## Nb7Rh (R-3m)
DFT (r2SCAN) results
nearest neighbours (Nb–Rh): 2.70 Å
nearest neighbours (Nb–Nb): 2.79 Å

## CaAg₂SnBr₆ (#148)
hybrid DFT (HSE06) results
calculated band gap: 3.70 eV

## CuP₄O₁₁ (#2)
DFT (r2SCAN) results
bulk over shear modulus: 1.18
longitudinal sound speed: 4.86 km/s
transverse sound speed: 3.07 km/s
mean sound speed: 3.38 km/s
Debye temperature: 435 K
minimum lattice thermal conductivity: 1.1 W/(m K)

## CaNi2In (Pmma)
DFT (r2SCAN) results
volume: 17.9 Å³/atom

## BaCaCdBi₂ (#36)
r2SCAN+rVV10 results
energy above hull: 0.0 meV/atom
cohesive energy: 3.10 eV/atom
density: 6.84 g/cm³
formation energy with spin-orbit coupling: -0.909 eV/atom

## Rb₂Pa(PO₄)₂ (#147)
DFT (r2SCAN) results
energy above hull: 0.0 meV/atom
cohesive energy: 5.69 eV/atom
density: 4.06 g/cm³
formation energy with spin-orbit coupling: -2.819 eV/atom

## LaSc3Co (Pm-3m)
DFT (r2SCAN) results
mean Bader basin volume (La): 32.8 Å³
mean Bader basin volume (Sc): 16.7 Å³
mean Bader basin volume (Co): 40.3 Å³

## NaBH₄ (#137)
DFT (r2SCAN) results
nearest neighbours (B–H): 1.22 Å
nearest neighbours (Na–H): 2.42 Å